Q: What does DD-PBE0 on HSE06 geometries give for the Ba-Nb pair (Ba_{Hf}–Nb_{Hf}) in monoclinic HfO2 (P21/c, monoclinic) (charge 0, spin 1/2, about C1 symmetry, nucleus: Nb with 7 O at 1.82 to 2.28 Å, part of the defect, 4.68 Å from the atom with the most spin) (remark: transition-metal guests' couplings missed their lab check; this charge is never the stable one)?
A: The A_iso(⁹³Nb) is -0.49 MHz and the dipolar ⁹³Nb hyperfine coupling T (A∥ = A_iso + 2T) is 0.20 MHz.

Task: estimate the DD-PBE0 on HSE06 geometries result for Nb incorporated on the Si sublattice in 4H-SiC (4H polytype, charge 0, spin 1/2, on the quasi-cubic site of Si, about C1 symmetry, nucleus: Nb with 4 C at 2.02 to 2.12 Å, part of the defect and with the most spin) (remark: transition-metal guests' couplings missed their lab check; not fully relaxed; much of the isotropic part may be the PAW potential's error; the PAW potential put a test molecule's isotropic part far off; the orbital term is left out, and may be large).
Answer: A_iso(⁹³Nb) -113 MHz

Q: What does HSE06 give for the Nb-F pair (Nb_{Zr}–F_{i}) in monoclinic ZrO2 (charge +1, spin 1/2, about C1 symmetry, nucleus: Nb with 7 O at 1.91 to 2.33 Å, part of the defect, 3.91 Å from the atom with the most spin) (remark: transition-metal guests' couplings missed their lab check; a lower, rearranged state exists)?
A: The A_iso(⁹³Nb) is 0.85 MHz and the dipolar ⁹³Nb hyperfine coupling T (A∥ = A_iso + 2T) is 0.33 MHz.